When Hf2Mn12P7 (space group P-6) is calculated with DFT-r2SCAN, the electronic density of states at the Fermi level N(E_F) is 0.53 per eV per atom.
We ran DFT-r2SCAN on tetragonal Ag4Ga (space group I4/m) and found that its electronic density of states at the Fermi level N(E_F) is 0.27 per eV per atom.
We ran DFT-r2SCAN on orthorhombic Y2ScCu (space group Pnma) and found that its electronic density of states at the Fermi level N(E_F) is 0.44 per eV per atom.
We ran DFT-r2SCAN on monoclinic Au5AlSn (space group C2/c) and found that its electronic density of states at the Fermi level N(E_F) is 0.31 per eV per atom.
We ran DFT-r2SCAN on trigonal LaZrNi2P2 (space group P-3m1) and found that its electronic density of states at the Fermi level N(E_F) is 0.65 per eV per atom.
When monoclinic LaAu3Ga2 (space group C2/m) is calculated with DFT-r2SCAN, the electronic density of states at the Fermi level N(E_F) is 0.49 per eV per atom.
When InTi3S6 (space group R-3) is calculated with DFT-r2SCAN, the electronic density of states at the Fermi level N(E_F) is 0.38 per eV per atom.
We ran r²SCAN+rVV10 on GeSb3Se6 (space group R3) and found that its electronic density of states at the Fermi level N(E_F) is 0.30 per eV per atom.
We ran DFT-r2SCAN on tetragonal GdNiCuSi2 (space group I-4m2) and found that its electronic density of states at the Fermi level N(E_F) is 0.34 per eV per atom.
When orthorhombic Mg2Zr3PdPt2Al (space group Amm2) is calculated with DFT-r2SCAN, the electronic density of states at the Fermi level N(E_F) is 0.55 per eV per atom.
When Zr10WSb5 (space group I422) is calculated with DFT-r2SCAN, the electronic density of states at the Fermi level N(E_F) is 0.77 per eV per atom.
When orthorhombic Sc3Mn2RuGe3 (space group Amm2) is calculated with DFT-r2SCAN, the electronic density of states at the Fermi level N(E_F) is 0.54 per eV per atom.
When monoclinic Sc4W2Si3C3 (space group C2/c) is calculated with DFT-r2SCAN, the electronic density of states at the Fermi level N(E_F) is 0.30 per eV per atom.
We ran DFT-r2SCAN on tetragonal Ca2Zn7Al (space group P-4m2) and found that its electronic density of states at the Fermi level N(E_F) is 0.40 per eV per atom.
We ran DFT-r2SCAN on orthorhombic LaNiAu2 (space group Cmcm) and found that its electronic density of states at the Fermi level N(E_F) is 0.51 per eV per atom.
We ran DFT-r2SCAN on Pd2CuSn (space group Pmma) and found that its electronic density of states at the Fermi level N(E_F) is 0.56 per eV per atom.